[r2SCAN+rVV10 with HSE06 band edges] SnS2/HfS2 bilayer: conduction band lineup (SnS2 measured from HfS2) = -0.054 eV
[r2SCAN+rVV10] Pnma CaZrO3(010) on Fm-3m VN(100) (remark: this method missed its lab check): static dielectric constant κ of the film's parent bulk crystal perpendicular to the interface = 49.4, clamped-ion bulk permittivity of the film material in the film thickness direction = 4.23
[r2SCAN+rVV10] rhombohedral Zr3O(0001)/hexagonal perovskite Ba5Nb4O15(0001) (remark: this method failed a lab check: work of separation): work of separation = 1.95 J/m²
[r²SCAN] Ga_Si at the SiO2/4H-SiC(0001) interface, areal density 0.58 × 10¹⁴ cm⁻² (remark: an idealized interface; this method failed its lab check): segregation energy E_seg referenced to 4H-SiC bulk (negative = favors interface) = -0.22 eV